Calculated properties

With DFT (r2SCAN), we obtain for BaYCo4P4 (P4/mmm) (remark: the magnetic order is undecided) a net magnetic moment of 0.3 μB per atom.

Experimentally, Ni2CoS4 (Fd-3m) has a band gap of 0 eV (spinel, metallic, no gap). With DFT (PBE), we obtain for siegenite (Ni2CoS4) a calculated band gap of 0.0 eV.

Calculations on BaRu2O5F2 (C2) with hybrid DFT (HSE06) yield a calculated least direct gap of 2.35 eV and a density of 5.48 g/cm³.

Calculations on AgCd2F6 (No. 12) with DFT (r2SCAN) yield a volume of 13 Å³ per atom.